DFT results

crystal  symmetry  method  small-sphere absorption in water over the 400–700 nm range [μm²/μm³]  small-sphere absorption in water over the 700–1350 nm range [μm²/μm³]
In2Ba4P  I4/mmm  DFT-r2SCAN  22  11
CaScBi2  R-3m  r²SCAN+rVV10  17  9.0
PdCoBiO6  P-31c  r²SCAN+U  11  6.6
CaHfRh4Si4  P4/mmm  DFT-r2SCAN  19  5.2
Sc2CSe  P63/mmc  DFT-r2SCAN  13  2.0
RhRuV6  Cmmm  DFT-r2SCAN  9.2  2.7
CuFeP6  C2/m  DFT-r2SCAN  9.8  4.4
Mg4MnTa3N8  R-3m  DFT-r2SCAN  7.2  16
Al7Ag2Mg3  R-3m  DFT-r2SCAN  6.6  2.3
YPtAl11  C2/m  DFT-r2SCAN  7.8  1.8
AlIn5Hf4  P4/m  DFT-r2SCAN  11  5.2
PdSiTe4  Cmc21  r²SCAN+rVV10  16  3.9
Ir5ZrP  P4/mmm  DFT-r2SCAN  9.9  4.9
V2TaSnO8  Cmmm  r²SCAN+U  3.7  1.1
GaTi4MgN2  P-6m2  DFT-r2SCAN  16  5.8
LaGaGe  P3m1  DFT-r2SCAN  12  5.4